wolframite-type ScNbO$_4$, Ga substitutional on Nb, 1 out of 4 | PBEsol | net spin moment of the cell 1.999 μB | largest spin moment on one atom 0.401 μB
indium gallium selenide (In$_3$GaSe$_4$) (space group Pm$\bar{3}$m) | r2SCAN | energy of formation -0.5 eV/atom